Calculated properties

amorphous SiO2 surface carrying 4.1 × 10¹⁴ OH/cm², band of the antisymmetric deformation of CH3 bonded to Si (4 modes per cell) at the reacting site after the step O-H* + O-SiMe2(NMe2)* → (O)2SiMe2* + HNMe2 (earlier: SiMe2(NMe2)2 binds at O-H and loses NMe2 as HNMe2), A_cell = 1.5 nm² / r2SCAN+rVV10 (remark: such values missed their lab check in r2SCAN+rVV10; one small patch, and a learned potential made the glass; the product may have lower forms) / harmonic wavenumber of the band's lowest mode: 1434 cm-1 / harmonic wavenumber of the band's highest mode: 1452 cm-1
clean Si(001)-2×1, band of the rock of CH3 bonded to Si (mixed with the wag of SiH2 bonded to C and Si; 2 modes per cell) at the reacting site after the step SiH3CH3(g) → SiH2CH3* + H* (at the two atoms of one dimer (bare Si and bare Si)), 2.4 nm² cell / r2SCAN+rVV10 (remark: the product may have lower forms) / harmonic wavenumber of the band's lowest mode: 860 cm-1 / harmonic wavenumber of the band's highest mode: 880 cm-1 / harmonic wavenumber (as seen by a field normal to the surface): 860 cm-1 / harmonic wavenumber (as seen by a field parallel to the surface): 865 cm-1
(0001) surface of β-Si3N4 bearing 6.0 NH2 and 6.0 NH per square nanometer, band of the twist of CH2 bonded to C and N (3 modes per cell) at the reacting site after the step N-H* + Hf(NEtMe)4 → N-Hf(NEtMe)3* + HNEtMe, A_cell = 1.5 nm² / r2SCAN+rVV10 (remark: such values missed their lab check in r2SCAN+rVV10; the product may have lower forms) / harmonic wavenumber of the band's lowest mode: 1292 cm-1 / harmonic wavenumber of the band's highest mode: 1336 cm-1